DFT results

parallel bilayer of CdI2-type ZnBr2 on ZrS2 sliding from AbC AbC to AbC BcA stacking, bottom-up stacking notation, uppercase anions, strained into a commensurate 1×1 cell by DFT-LDA (remark: not checked against measurements) → peak interlayer shear stress out of AbC AbC stacking 349 MPa
a bilayer of BiTeCl (Te-Bi-Cl from the bottom) sliding from AbC AcB to AbC BaC stacking, sites lettered from the bottom, anions in capitals by DFT-LDA (remark: not checked against measurements) → peak shear stress τ_max, sliding from the AbC BaC stacking 405 MPa